{"formula": "SiH2* -> SiH* + H* on IrSi(011) with Si termination, in the b < a < c setting", "xc": "RPBE//rev-vdW-DF2", "remark": "not checked against measurements", "reaction energy with each species adsorbed separately [eV]": -0.07}
{"formula": "reaction cyclo[CH2CH2CH2CHCH2CH2CHCH]* → cod* + H* on Si-terminated PtSi(011) (axes b < a < c)", "case": "cod: 1,5-cyclooctadiene", "xc": "rev-vdW-DF2", "remark": "not checked against measurements", "reaction energy with each species adsorbed separately [eV]": 0.19}
{"formula": "amorphous SiO2 with 4.1 OH per 100 Å² of surface", "case": "reaction [C2H3O2]* + Ru(EtCp)(dmpd) → dmpd* + [C2H3O2]Ru(EtCp) (Ru(EtCp)(dmpd) = (2,4-dimethylpentadienyl)(ethylcyclopentadienyl)ruthenium) at a full inhibitor layer of acetic acid (bound by AcOH + OH* → C2H3O2* + H2O; 3.4 per nm²), less one molecule per cell,, supercell area of 1.45 nm²", "xc": "r2SCAN+rVV10", "remark": "not checked against measurements; one patch of a glass that a learned potential made; the slab has a lower form", "overall reaction energy, separated reactants to separated products [eV]": 2.09}
{"formula": "Br2* dissociation into 2 Br* on the Si-terminated (112) surface of tetragonal MoSi2", "xc": "rev-vdW-DF2", "remark": "not checked against measurements", "reaction energy with each species adsorbed separately [eV]": -2.58}
{"formula": "the reaction Al(N(CH3)2)2(EtCp)* → Al(N(CH3)2)2* + (EtCp)* on Al/Ir-terminated IrAl(110)", "xc": "optB88-vdW//rev-vdW-DF2", "remark": "this method puts whole depositions too far uphill", "reaction energy with each species adsorbed separately [eV]": -0.76}
{"formula": "SiHF2(ads) → SiF2(ads) + H(ads) on the Rh(111) surface", "xc": "RPBE//rev-vdW-DF2", "remark": "not checked against measurements", "reaction energy with each species adsorbed separately [eV]": -0.93}
{"formula": "clean Ru(0001)", "case": "reaction BuCHCH2 → C6H11* + H* (by C-H scission; BuCHCH2 = 1-hexene), supercell area of 1.01 nm²", "xc": "optB88-vdW//r2SCAN+rVV10", "remark": "not checked against measurements", "adsorbed-product state energy with respect to the isolated reactants [eV]": -1.92}
{"formula": "clean (100)-oriented TiN surface", "case": "reaction AlMe2(OiPr) → C5H12AlO* + H* (by C-H scission, on the surface's metal atoms; AlMe2(OiPr) = isopropoxodimethylaluminium), supercell area of 1.16 nm²", "xc": "r2SCAN+rVV10", "remark": "not checked against measurements", "adsorbed-product state energy with respect to the isolated reactants [eV]": -1.82}
{"formula": "Si(100)-(2×1):H with one H per dimer atom", "case": "reaction Si-H* + GeH4 → Si-GeH3* + H2, supercell area of 1.18 nm²", "xc": "rev-vdW-DF2//r2SCAN+rVV10", "remark": "not checked against measurements", "reaction energy (from the separated reactants to the separated products, with the product in its lowest form found) [eV]": -0.35}
{"formula": "surface reaction O2_ads → 2 O_ads at the Al/Co-terminated (110) surface of CoAl", "xc": "optB88-vdW//rev-vdW-DF2", "remark": "not checked against measurements", "reaction energy with each species adsorbed separately [eV]": -4.29}
{"formula": "reaction Ru(Me-amd)2* + H* → Ru(Me-amd)* + HMe-amd* on Al-terminated RuAl(100)", "case": "HMe-amd: N,N'-dimethylacetamidine, Me-amd: N,N'-dimethylacetamidinate", "xc": "RPBE//rev-vdW-DF2", "remark": "this method puts whole depositions too far uphill", "reaction energy with each species adsorbed separately [eV]": 0.44}
{"formula": "bare Mo(110)", "case": "reaction Mo(cht)(CO)3 → Mo(cht)(CO)2* + CO* (Mo(cht)(CO)3 = tricarbonyl(cycloheptatriene)molybdenum) at a full inhibitor layer of aniline (bound by aniline → C6H6N* + ½ H2; 2.6 per nm²), less one molecule per cell,, 1.54 nm² cell", "xc": "optB88-vdW//r2SCAN+rVV10", "remark": "not checked against measurements", "adsorbed-product state energy with respect to the isolated reactants [eV]": -3.40}
{"formula": "hydroxylated monoclinic ZrO2(-111) with 4.5 bridging OH nm⁻²", "case": "reaction O-H* + Zr(NMe2)4 → O-Zr(NMe2)3* + HNMe2 (Zr(NMe2)4 = tetrakis(dimethylamido)zirconium) at a full inhibitor layer of (dimethylamino)trimethylsilane (bound by SiMe3(NMe2) + H* → SiC3H9* + C2H7N; 3.0 per nm²), less one molecule per cell,, supercell area of 1.33 nm²", "xc": "optB88-vdW//r2SCAN+rVV10", "remark": "not checked against measurements", "adsorbed-product state energy with respect to the isolated reactants [eV]": -1.95, "overall reaction energy, separated reactants to separated products [eV]": -1.17}
{"formula": "reaction CoO(iPr-amd)* → CoO* + iPr-amd* on Co(0001)", "case": "iPr-amd: N,N'-diisopropylacetamidinate", "xc": "optB88-vdW//rev-vdW-DF2", "remark": "this method puts whole depositions too far uphill", "reaction energy with each species adsorbed separately [eV]": 0.64}
{"formula": "reaction Ir(MeCp)(chd)* + O* → Ir(cyclo[C(CH2)CHCHCHCH])(chd)* + OH* on Ir(211)", "case": "chd: 1,3-cyclohexadiene", "xc": "RPBE//rev-vdW-DF2", "remark": "this method puts whole depositions too far uphill; a pose with a barely broken bond is lower", "reaction energy with each species adsorbed separately [eV]": -0.66}
{"formula": "Br–Si bond scission of SiBr* to Br* + Si* over W(110)", "xc": "rev-vdW-DF2", "remark": "not checked against measurements", "reaction energy with each species adsorbed separately [eV]": -0.87}